Calculated properties

gaseous PtI2, name: platinum diiodide; ωB97M-V//ωB97X-D3(BJ) (remark: not checked against measurements; the ion may have a lower form); adiabatic ionisation energy 9.27 eV
gaseous MnCl(CO)4, name: tetracarbonylchloromanganese; B2GP-PLYP-D3(BJ)//ωB97X-D3(BJ) (remark: not checked against measurements); adiabatic ionisation energy 8.47 eV
gaseous VO(OiPr), name: isopropoxooxovanadium; B2GP-PLYP-D3(BJ)//ωB97X-D3(BJ) (remark: not checked against measurements); adiabatic ionisation energy 7.14 eV; electron affinity (vertical) 1.06 eV; adiabatic electron affinity E$_{ea}$ 1.22 eV; vertical detachment energy (VDE) of the anion 1.31 eV
gaseous SnCl2(OiPr), name: dichloro(isopropoxo)tin; r2SCAN-D4//ωB97X-D3(BJ) (remark: not checked against measurements; the ion is at best metastable); adiabatic ionisation energy 8.15 eV